With hybrid DFT (HSE06), we obtain for magnesium zinc oxide (Mg₂ZnO₃) [P-3m1] (ε = -1.5% along [0001], all other strain components zero) a calculated band gap E_g of 5.10 eV.
Calculations on tungsten vanadium oxide (WVO₄) [Cmmm] with DFT-PBEsol (remark: not the ground state) yield a ΔE_f of -2.24 eV per atom.